{"compound": "the reaction Ru(PF3)5* → Ru(PF3)4* + PF3* on Ru(0001) precovered with 7.5 O per nm²", "system": "1.59 nm² cell", "method": "optB88-vdW//rev-vdW-DF2", "remark": "the same calculation in rev-vdW-DF2 missed its lab check on clean surfaces' barriers", "activation barrier from the adsorbed reactant [eV]": 0.83, "energy of the transition state relative to the gas-phase reactant [eV]": -0.17}